First-principles data

compound	system	theory	remark	classical electron capture barrier at charge +1 from the configuration coordinate diagram [eV]
monoclinic HfO2	N_i, total spin moment of 0 μB in the +1 charge state and 1 μB in the 0 charge state, with a metastable structure in the +1 charge state	DFT (r2SCAN)	a lower electronic state was found; one vibration describes it poorly; from an extrapolated curve; such barriers missed their lab check, and real ones can be far lower	0.18